Computed values

crystal & symmetry & case & theory & off-diagonal fraction κOD/κL at room temperature (phonon Boltzmann transport, MLFF) [%] & four-phonon scattering fraction for heat-carrying phonons at room temperature (BTE, MLIP) [%] & phonon MFP at 50% of cumulative κL at room temperature from the Boltzmann transport equation with an MLIP [nm] & κL along a at room temperature (MLIP, BTE) [W/mK] & MLIP-based phonon thermal conductivity in the b direction at room temperature from Boltzmann transport theory [W/mK] & κL along c at room temperature (MLIP-BTE) [W/mK] \\
\hline
KGaSnP2 & P6_3mc & temperature: 300 & Boltzmann equation in PET-MAD, on a structure that the potential relaxed and DFT didn't & 1.01 & 10.2 & 37.0 & 9.38 & 9.38 & 2.42 \\